Calculated properties

Formula	Symmetry	Functional	Result
Hg2OBr	C2/c, #15	r2SCAN+D4	total magnetic moment per atom 0.00 Bohr magnetons per atom
Na2AuAs	Cmcm, #63	HSE	calculated E_gap 0.79 eV
FeF3	Cmcm, #63	r2SCAN+U	spin polarisation of the current along its most favourable direction 0.0 %; max. AM spin splitting 0.00 eV; average altermagnetic spin splitting 0.000 eV; E(lowest non-altermagnetic order) − E(lowest altermagnetic order) -0.2 meV per magnetic atom
Cs4CuO4	P4_2/nmc, #137	r²SCAN	ρ_calc 5.08 g/cm^3; energy above the convex hull of competing phases 87 meV/atom; E_coh 3.07 eV/atom
Si3B4O12	R3, #146	DD-r2SCANH	calculated E_gap 12.42 eV
Cs3Cd2F7	I4/mmm, #139	r2SCAN+rVV10	average volume per atom 19.4 Å3/atom
MnCrTi2O6	P1	r2SCAN+U	maximum local magnetic moment 4.11 μB; magnetisation μ0M 0.11 T; energy change from FM to the most stable non-FM ordering -55.2 meV per magnetic atom
La3AcN2Te3	Cm, #8	r2SCANh	calculated E_gap 1.73 eV